Computed values

compound & case & method & remark & result \\
\hline
iodine-passivated Si(100)-2×1 surface with one iodine atom on each dimer atom & etch step (*Si)2(*SiI)SiI + HCl(g) → (*Si)2SiICl + *SiHI (HCl breaking the Si-Si dimer bond), 1.18 nm² cell & rev-vdW-DF2//r2SCAN+rVV10 & not checked against measurements; includes the strain of a crowded layer & adsorption energy before reaction (negative if bound) -0.21 eV; reaction energy (from the separated reactants to the product) 0.97 eV \\
α-cristobalite SiO$_2$(101) surface with 4.9 single silanol groups/nm² & reaction O-SiCl3* + N2H4 → O-SiCl2(NHNH2)* + HCl (co-reactant's ligand exchange; following O-H* + SiCl4 → O-SiCl3* + HCl; the grafted Si is bonded to one O of the surface), 1.63 nm² cell & HSE06-D3(BJ)//r2SCAN+rVV10 with a CCSD(T) cluster correction & not checked against measurements & adsorption energy before reaction (negative if bound) -0.99 eV; reaction energy (from the separated reactants to the separated products) 0.02 eV; reaction energy (from the separated reactants to the adsorbed products, before desorption) -0.35 eV; desorption energy of the gaseous product 0.37 eV \\
bare Ge(100), with buckled dimers (p(2×2)) & reaction Ti(OiPr)4 → Ti(OiPr)3* + OiPr* (dissociative adsorption), 1.28 nm² cell & rev-vdW-DF2//r2SCAN+rVV10 & not checked against measurements & adsorption energy before reaction (negative if bound) -1.50 eV; reaction energy (from the separated reactants to the product) -1.35 eV; reaction energy (from the separated reactants to the product, at the best site found) -1.52 eV \\
β-Si3N4(0001) with 6.0 OH and 6.0 NH per nm² & etch step (*N)2(*NH)SiF + HF(g) → (*N)2SiF2···*NH2 (HF adding across the Si-N back bond (to *NH)), 1.50 nm² cell & HSE06-D3(BJ)//r2SCAN+rVV10 with a ωB97M-V cluster correction & not checked against measurements; the surface is metastable, as it has a lower form & adsorption energy before reaction (negative if bound) -0.56 eV \\